With revPBE, we obtain for the (11-20) surface of nickeline (NiAs) [P63/mmc] (5.5 Å film) an E_vac − EF of 4.62 eV.
With LDA, we obtain for Fe2CoCu (110) [Pmmm] (slab thickness = 8.0 Å) (remark: doubtful) a magnetic moment of 1.58 μ_B/atom.
Calculations on SnSi5C4Ge2 [P3m1] with AM05 yield a density of states N(E) averaged over approximately EF ± 0.4 eV of 0.185 states/eV per atom.
With PBE, we obtain for the (100) surface of Ni3Fe [I4/mmm] (7.1 Å film) a density of states N(E) averaged over approximately EF ± 0.2 eV of 1.178 states/eV per atom, a spin polarisation of the electronic states near the Fermi level of -66.37 % and a largest on-site spin moment of 3.024 μ_B.
Calculations on the (11-20) surface of NaLaOSe [R3m] (16.0 Å film) with PBE yield a surface energy γ of 0.33 J/m2.
With LDA, we obtain for a neutral Pt-on-vanadium antisite defect (Pt_{V}) in VPt2Si3 [Pmc2_1] (simulation box of 24 atoms) a density of states N(E) averaged over approximately EF ± 0.4 eV of 0.297 states/eV per atom.
Calculations on HfTaV4 [R-3m] with PBE yield a calculated VBM–CBM gap of 0.00 eV.
With revTPSS, we obtain for BaZnOS (100) [Cmcm] (slab thickness = 7.8 Å) (remark: doubtful: it includes the strain energy of another functional's geometry) a surface energy γ of 0.75 J/m2.
Calculations on YScO3 (100) [Pnma] (slab thickness = 5.7 Å) with PBE yield an average nearest-neighbor distance ⟨dNN⟩ of 2.041 Å, a z_max − z_min of the slab's atomic positions of 4.599 Å and a minimum interatomic distance of 1.978 Å.
Calculations on EuPtAl3 [Fmm2] with PBEsol yield a mean atomic volume of 19.6 Å^3/atom.
Calculations on HfTi2SnO8 [Imm2] with MACE-MPA-0+D3(BJ) (machine-learned potential) yield a transverse acoustic velocity vT in polycrystalline form of 3.860 km/s and a Debye temperature from elastic wave velocities of 569.1 K.
Calculations on the (11-20) surface of GaAl4P2Sb3 [R3m] (8.3 Å film) with PBEsol yield an EA of 4.28 eV.